[PET-OMAD-S (machine-learned potential)] Ag2InY3(101) surface (No. 123), slab thickness = 10.3 Å: surface energy = 1.19 J/m^2
[MACE-MPA-0 (machine-learned potential)] AlBP2(100) surface (No. 31), slab thickness = 12.1 Å: surface energy = 0.40 J/m^2
[r2SCAN] iron(II) niobate (FeNb2O6) (No. 12), (001) facet, slab thickness = 17.9 Å: surface energy = 1.06 J/m^2
[OFR2] F6Ge2Pb(010) surface (No. 12), slab thickness = 13.9 Å (remark: doubtful: it includes the strain energy of another functional's geometry): surface energy = 0.07 J/m^2